Simulation summary

formula & symmetry & system & functional & remark & result \\
\hline
SrMn$_2$C$_2$ & I4/mmm, No. 139 & - & optPBE-vdW & doubtful: it includes the strain energy of another functional's geometry & formation energy -0.17 eV/atom \\
V2Cr2GaSe8 & Imm2 & neutral Se vacancy (next to 2 Cr and 1 V), 26-atom cell & DFT-PBEsol & - & density of states within about 0.4 eV of the Fermi level 0.515 states/eV per atom; spin polarisation near the Fermi level -12.42 %; net spin moment of the cell 11.99 μB; largest spin moment on one atom 2.863 μB \\
Rh$_2$Pt & Pnma, No. 62 & (100)-oriented surface, 10.8-Å-thick slab & AM05 & - & work function 4.49 eV \\
Ti$_2$GeN & R-3m, No. 166 & (11-20)-oriented surface, 6.0-Å-thick slab & DFT-HSE06 & - & density of states within about 0.2 eV of the Fermi level 0.406 states/eV per atom \\